First-principles data

We ran r2SCAN meta-GGA on Y2Ru3IrGe4 (P-4m2) and found that its V/N is 17.6 Å3/atom.
When Sr3AgGa (Cmcm) is calculated with r2SCAN+rVV10, the silver electric field gradient (V_zz) is 1.64 ×10²¹ V/m², the silver electric field gradient (EFG) asymmetry parameter is 0.37, the gallium electric field gradient (V_zz) is -0.63 ×10²¹ V/m², the gallium electric field gradient (EFG) asymmetry parameter is 0.83, the absolute value of eQV_zz/h at the gallium nucleus is 2.61 MHz and the highest zero-field quadrupole resonance frequency of the Ga nuclei is 1.45 MHz.
When AmNbO4 (P2/c) is calculated with r2SCAN meta-GGA, the Am 6d PDOS per atom integrated over occupied states is 1.1, the barycentre of the filled part of the Am 6d band referenced to the valence band edge E_v is -4.82 eV, the Am 5f PDOS per atom integrated over occupied states is 6.2, the barycentre of the filled part of the Am 5f band referenced to the valence band edge E_v is -0.48 eV, the Nb 4d PDOS per atom integrated over occupied states is 2.5 and the barycentre of the filled part of the Nb 4d band referenced to the valence band edge E_v is -5.34 eV.
When Cu3Zn4Al (C2/m) is calculated with r2SCAN meta-GGA, the Cu-3d N(E_F) per eV per Cu atom is 0.050, the Zn-3d N(E_F) per eV per Zn atom is 0.005 and the Al-3p N(E_F) per eV per Al atom is 0.23.
When Cu7Ag (Cmmm) is calculated with r2SCAN meta-GGA, the formation energy is 0.06 eV/atom.
When YTiGa (P4/nmm) is calculated with r2SCAN meta-GGA, the hyperbolic spectral bandwidth Δ(ħω) is 0.00 eV and the mean interband ε″ (800–2500 nm) is 23.
When Sc2MnFeSi2C (Cm) is calculated with r2SCAN meta-GGA, the Sc 3d PDOS per atom integrated over occupied states is 1.9, the centroid of the occupied Sc 3d PDOS (E_F = 0) is -2.42 eV, the Mn 3d PDOS per atom integrated over occupied states is 5.9, the centroid of the occupied Mn 3d PDOS (E_F = 0) is -2.45 eV, the Fe 3d PDOS per atom integrated over occupied states is 6.8 and the centroid of the occupied Fe 3d PDOS (E_F = 0) is -2.64 eV.
We ran r2SCAN+rVV10 on K4Pu3SbS8 (R-3m) and found that its conduction-band effective mass parallel to the ab plane is 7.9 m_0.
When Ag2HgSnTe2S2 (C2) is calculated with r2SCAN+rVV10, the Sn 5p PDOS per atom integrated over occupied states is 2.1, the Te 5s PDOS per atom integrated over occupied states is 1.8, the barycentre of the filled part of the Te 5s band referenced to the valence band edge E_v is -11.28 eV, the Te 5p PDOS per atom integrated over occupied states is 4.6, the barycentre of the filled part of the Te 5p band referenced to the valence band edge E_v is -2.57 eV and the S 3p PDOS per atom integrated over occupied states is 4.8.
When RaSb2F12 (C2) is calculated with r2SCAN+rVV10 shifted to the HSE06 gap, the optical absorption edge at 1 μm⁻¹ (direct transitions only) is 7.60 eV, the theoretical energy difference ΔE (absorption onset minus band gap) is 0.14 eV, the optical absorption edge at 10 μm⁻¹ (direct transitions only) is 8.12 eV, the absorption coefficient at 589 nm from direct transitions is 0.00 per μm and the limiting efficiency of a 0.5-micrometre-thick solar cell based on the direct absorption spectrum is 0.0 %.
When CoIr2Al3 (P4/mmm) is calculated with r2SCAN meta-GGA, the Co 3d PDOS per atom integrated over occupied states is 8.1, the centroid of the occupied Co 3d PDOS (E_F = 0) is -2.03 eV, the Ir 5d PDOS per atom integrated over occupied states is 8.2, the centroid of the occupied Ir 5d PDOS (E_F = 0) is -3.82 eV, the Al 3p PDOS per atom integrated over occupied states is 2.2 and the centroid of the occupied Al 3p PDOS (E_F = 0) is -5.02 eV.
We ran r2SCAN+rVV10 shifted to the HSE06 gap on C5H8N6OS2 (P-1) and found that its index of refraction at 589 nm along a principal axis tilted 49° from a is 1.66, its refractive index at 589 nm in a direction 32° from the b axis is 1.86 and its principal index of refraction at λ = 589 nm with vibration direction 23° from c is 2.20.
When AgPdO2 (C2/m) is calculated with r2SCAN meta-GGA, the electron effective mass at 16° from the a axis is 0.31 m_0, the conduction-band effective mass at 16° from the normal to the (001) plane is 0.63 m_0 and the electron effective mass along b is 0.81 m_0.
When Zn2Ga10Sn (Fmmm) is calculated with r2SCAN meta-GGA, the Sn 5s PDOS per atom integrated over occupied states is 1.7, the centroid of the occupied Sn 5s PDOS (E_F = 0) is -6.23 eV, the Sn 5p PDOS per atom integrated over occupied states is 2.3 and the centroid of the occupied Sn 5p PDOS (E_F = 0) is -2.90 eV.
When LiY2TaO6 (R3) is calculated with r2SCAN meta-GGA, the E_hull is 66 meV atom⁻¹, the E_coh per atom is 6.86 eV/atom, the density is 5.95 g cm⁻³ and the SOC-corrected formation energy is -3.380 eV/atom.
We ran HSE06 hybrid DFT on Cr3Se8 (R-3) and found that its theoretical band gap E_g is 0.23 eV.
We ran r2SCAN meta-GGA on SrEuGe2N4 (I-4) and found that its conduction-band effective mass parallel to the ab plane is 0.32 m_0 and its effective electron mass in the c direction is 0.30 m_0.
We ran r2SCAN+rVV10 shifted to the HSE06 gap on Cs2NiVSe4 (C2/c) and found that its index of refraction at 589 nm along a principal axis tilted 24° from a is 2.21, its principal index of refraction at λ = 589 nm with vibration direction 51° from c is 2.56 and its refractive index n along [010] at λ = 589 nm is 2.79.
We ran r2SCAN meta-GGA on Nb12CuSn3 (Pmmm) and found that its Sn 5p PDOS per atom integrated over occupied states is 2.8 and its centroid of the occupied Sn 5p PDOS (E_F = 0) is -3.31 eV.
We ran r2SCAN+rVV10 on Rb2NpI5Cl (I4mm) and found that its nearest-neighbour Np–Cl distance is 2.56 angstrom, its nearest-neighbour Np–I distance is 2.95 angstrom and its nearest-neighbour Rb–I distance is 4.01 angstrom.
When CaCo3Rh3As4 (P-6m2) is calculated with r2SCAN meta-GGA, the plasma energy ħω_p is 1.35 eV, the v_F,rms is 1.45 ×10⁵ m/s, the figure of merit ρ_0λ is 42.5 ×10⁻¹⁶ Ω m², the min. plasma freq. is 1.23 eV, the max. plasma freq. is 1.56 eV and the resistivity–mean free path product along the best axis is 34.3 ×10⁻¹⁶ Ω m².
We ran r2SCAN meta-GGA on Cu3MnS4 (I-42m) and found that its plasma energy ħω_p is 3.92 eV, its v_F,rms is 4.83 ×10⁵ m/s, its figure of merit ρ_0λ is 16.2 ×10⁻¹⁶ Ω m², its min. plasma freq. is 3.84 eV, its max. plasma freq. is 3.97 eV and its resistivity–mean free path product along the best axis is 15.8 ×10⁻¹⁶ Ω m².
We ran r2SCAN + spin-orbit coupling on SrCa4Cu2N4 (P4/ncc) and found that its spin splitting of the valence band is 0.00 meV, its k-linear spin-splitting coefficient of the valence band is 0.00 eV Å, its conduction band spin-splitting energy is 0.00 meV and its conduction band spin splitting parameter α_c is 0.00 eV Å.
When AlTi3N4 (Pm-3m) is calculated with r2SCAN meta-GGA, the D(E_F) is 0.37 per eV per atom.
We ran r2SCAN meta-GGA on LaTc2Si2B (P4/mmm) and found that its V/N is 16.1 Å3/atom.
When Nb6Ni7 (R-3m) is calculated with r2SCAN meta-GGA, the mean Nb Bader volume is 14.9 Å³ and the mean Ni Bader volume is 12.7 Å³.
We ran r2SCAN+rVV10 on Cu2GeSiTe4 (Fmm2) and found that its interband transition threshold is 0.62 eV, its solar absorptance α_s (opaque) is 60 %, its daylight transmission at 10 nm thickness is 41 %, its hyperbolic spectral bandwidth Δ(ħω) is 0.00 eV and its mean interband ε″ (800–2500 nm) is 10.
We ran r2SCAN meta-GGA on LaAuAl4Si2 (R-3m) and found that its ε′(633 nm) is 11 and its ε_2 at 633 nm is 21.
We ran r2SCAN meta-GGA on NbNiIrAl (I-4m2) and found that its product of resistivity and electron mean free path along the least favourable axis is 126 ×10⁻¹⁶ Ω m² and its spin polarization P of the electric current is -1 %.
We ran r2SCAN meta-GGA on La7Bi (Fm-3m) and found that its density of states at the Fermi level with spin-orbit coupling is 1.00 per eV per atom.
We ran r2SCAN meta-GGA on LaPt5Ge2 (Immm) and found that its lanthanum electric field gradient (V_zz) is 8.55 ×10²¹ V/m², its lanthanum electric field gradient (EFG) asymmetry parameter is 0.35, its absolute value of eQV_zz/h at the lanthanum nucleus is 42.6 MHz, its highest zero-field quadrupole resonance frequency of the La nuclei is 9.01 MHz, its germanium electric field gradient (V_zz) is 9.85 ×10²¹ V/m² and its germanium electric field gradient (EFG) asymmetry parameter is 0.10.
We ran r2SCAN meta-GGA on Y2Pd2Cu3 (C2/m) and found that its elastic stiffness constant C44 is 54.2 GPa, its elastic stiffness constant C55 is 29.3 GPa, its elastic stiffness constant C66 is 31.1 GPa, its elastic stiffness constant C15 is -12.7 GPa, its elastic stiffness constant C25 is -2.3 GPa and its elastic stiffness constant C35 is 4.3 GPa.